Formula & Space group & System & measured & Theory & Remark & Result \\
\hline
BaLaSc2O6 & Fm-3m & - & - & OFR2 & - & volume 13.7 Å³/atom \\
SrAlSi & No. 109 & in the SrGaSi lattice & unstrained SrAlSi (phase not stated): band gap 0 eV (a metal, no gap) & LDA & - & calculated band gap 0.00 eV \\
Hf$_2$TaWC$_4$ & No. 65 & - & - & TPSS & - & density of states within about 0.2 eV of the Fermi level 0.299 states/eV per atom \\
Mg$_2$Zn$_3$Te$_5$ & No. 44 & - & - & PBEsol & without LO-TO splitting & highest zone-center phonon 269 cm-1 \\
HfZrNi4Al2 & P-6m2 & - & - & PBEsol & - & volume 14.1 Å³/atom \\
TaNb2Ge6 & C222 & - & - & PET-OMat-S (machine-learned potential) & - & volume 16.5 Å³/atom \\
Au$_3$Sn$_2$Pb & No. 155 & - & - & PET-OMat-S (machine-learned potential) & - & elastic constant C44 15.71 GPa; Poisson's ratio (Hill average) 0.414; longitudinal speed of sound in a polycrystal 2.682 km/s; transverse speed of sound in a polycrystal 1.025 km/s; elastic Debye temperature 118.7 K \\
PoSe$_2$ & No. 12 & - & - & DD-r2SCANH & - & calculated smallest direct gap 1.067 eV \\